Calculated properties

1. ordered Tl2CSe2.5S0.5 (P1, #1): LAK (remark: doubtful: it includes the strain energy of another functional's geometry) mixing enthalpy with respect to C2/c Tl2CS3 and C2/c Tl2CSe3 -1.472 meV per atom